First-principles data

polar orthorhombic (Pca21) ZrO2 with Dy on 12.5% of the cation sites and compensating vacancies on 3.12% of the O sites, stress-free, one quasi-random Zr28Dy4O62 cell
functional: r²SCAN+rVV10
remark: a more distorted form of the stress-free polar phase is lower
density ρ: 6.260 g/cc
effective polar phonon wavenumber: 285 cm-1